| formula | space group | system | theory | remark | specific surface energy [J/m^2] |
|---|---|---|---|---|---|
| Zr2SiGe | Pmn21, No. 31 | (100) facet, thickness t = 9.6 Å | DFT (PBEsol) | - | 1.9 |
| Pb2TiSnO6 | Amm2, No. 38 | (010) facet, thickness t = 4.0 Å | DFT (PBE) | - | 0.7 |
| Al5GaN6 | P31m, No. 157 | (10-10) facet, thickness t = 9.4 Å | DFT (PBEsol) | - | 2.4 |
| MnCuCdAl | P4mm, No. 99 | (110) facet, thickness t = 6.0 Å | DFT (PBEsol) | - | 1.5 |
| Mg2Zn3Te5 | Imm2, No. 44 | (100) facet, thickness t = 6.6 Å | DFT (PBEsol) | - | 0.4 |
| zincblende GaN | F-43m, No. 216 | (110) facet, thickness t = 7.9 Å | DFT-LDA | doubtful: it includes the strain energy of another functional's geometry | 2.4 |
| Cd2Zn3S3Se2 | R3m | (11-20) surface, 7.9 Å film | DFT-LDA | - | 0.5 |
| In2Al2BAs5 | Cm, No. 8 | (010) facet, thickness t = 6.0 Å | DFT-LDA | - | 0.8 |